First-principles data

compound, symmetry, system, method, remark, result
TiSnS4, #74, -, PET-MAD-S 1.6 (machine-learned potential), -, E_form -1.00 eV atom⁻¹
MgHg2S3, #44, -, revTPSS, doubtful: it includes the strain energy of another functional's geometry, E_form -0.54 eV atom⁻¹
B5P2AsSb2, Imm2, "(010) surface, 6.8 Å film", PET-OMAD-S+D3(BJ) (machine-learned potential), -, E_surf 1.89 J/m²
CdZn2STe2, #156, "neutral missing cadmium atom (v_Cd), supercell of 24 atoms", PBEsol, -, calculated largest energy gap near the Fermi level 1.257 eV; calculated E_LUMO − E_HOMO 0.000 eV
Cu2MoCl6, R3, "sheet, 1 layer", r2SCAN+D3(BJ), -, E_vac − E_F 6.00 eV
WIrO4, #65, -, r2SCAN, -, volume per atom 11.1 Å3/atom
Si4C(101) surface, #141, t_film = 10.4 Å, BEEF-vdW, -, E_vac − E_F 5.28 eV
Au3Sn3Bi, R-3, -, LDA, -, DOS near E_F (about ±0.4 eV) 0.417 states/eV per atom